interstitial hydrogen in amorphous indium titanium oxide (In:Ti = 5:1), mean over O sites bonded to 4 In by r²SCAN (remark: a learned potential made the glass; not checked against measurements) -> energy relative to the average O site, charge +1 0.11 eV